First-principles data

Sr4Sc4In3Ga [I4mm], +2% uniaxial strain along [110], other dimensions held by GGA-PBEsol (remark: without LO-TO splitting) -> top zone-centre optical mode 219 1/cm
rhombohedral Ta2SiC [#166] by HSE (remark: without LO-TO splitting) -> top zone-centre optical mode 718 1/cm
Li2ScBS4 [I-4] by MACE-MPA-0+D3(BJ) (machine-learned potential) (remark: without LO-TO splitting) -> top zone-centre optical mode 586 1/cm
tetragonal RhVNb2 [#123], biaxially strained by +4.5% in the (001) plane by r²SCAN (remark: without LO-TO splitting) -> top zone-centre optical mode 265 1/cm